Simulation summary

Within rev-vdW-DF2, Ru(10-15) with adsorbed cyclo-C(CC)CCCHCHCH is found to have a shortest bond from adsorbate C to surface Ru of 2.01 Å and a longest C-C bond length within the adsorbate of 1.47 Å.